DFT results

film of P63/mmc NiSb(10-10) on Fm-3m InTe(111) by r2SCAN+rVV10 → work per unit area to separate the interface into two free surfaces 1.07 J m-2, minimum distance across the interface d_min 2.60 Å, work function of NiSb minus that of InTe 0.58 eV
interface of GaAsP (P fraction 0.625) with AlGaAs (Al fraction 0.125) grown on GaAs(001) by HSE06 with spin–orbit coupling → electron barrier from GaAs0.375P0.625 into Al0.125Ga0.875As -0.150 eV, hole barrier from GaAs0.375P0.625 into Al0.125Ga0.875As -0.092 eV, calculated E_g(GaAs0.375P0.625) 1.682 eV, calculated E_g(Al0.125Ga0.875As) 1.439 eV
F-43m CdS(110) on I-42d CdSnP2(110) by r2SCAN+rVV10 with HSE06 band edges (remark: not checked against measurements) → hole barrier from CdS into CdSnP2 -0.95 eV, electron barrier from CdSnP2 into CdS -0.04 eV
film of R-3m Ti5Al2C3(0001) on I-42d AgAlS2(110) by r2SCAN+rVV10 → minimum distance across the interface d_min 2.39 Å, interfacial dipole 0.33 eV
AlGaN2(0001) with a MoAl5 overlayer by DFT-r2SCAN → interface energy E_int 1.23 J m-2
Ga(010) on CaTiO3(001) (orthorhombic perovskite structure) by r2SCAN+rVV10 with HSE06 band edges → electron barrier height 0.18 eV
a-Si0.6Sr0.4O0.97N0.42/4H-SiC insulator-semiconductor interface by dielectric-dependent PBE0 (remark: a learned potential made the glass) → calculated E_g,ins 5.826 eV
film of P63/mmc Tl(0001) on Fm-3m BaS(100) by r2SCAN+rVV10 (remark: this method failed a lab check: work of separation) → work per unit area to separate the interface into two free surfaces 0.49 J m-2
a-HfSiO4–Cu3Au interface by DFT-r2SCAN (remark: a learned potential made the glass) → workfunction of the detached gate metal 4.451 eV, W_sep (unrelaxed) 0.571 J m-2
P-1 HfZrO4(001) [baddeleyite (001)] on Cmce Bi2TeO6(010) by r2SCAN+rVV10 with HSE06 band edges → hole barrier from HfZrO4 into Bi2TeO6 -0.43 eV, electron barrier from Bi2TeO6 into HfZrO4 1.97 eV
P4/mbm Nb3B2(100)/F-43m AlSb(110) by r2SCAN+rVV10 with HSE06 band edges (remark: this method failed a lab check: a barrier's change between two metals on one substrate) → electron barrier height 0.83 eV, hole barrier height 0.73 eV
Fm-3m CaTe(100) on C2/c Ta2O5(111) by r2SCAN+rVV10 with HSE06 band edges → hole barrier from CaTe into Ta2O5 3.53 eV, electron barrier from Ta2O5 into CaTe 0.87 eV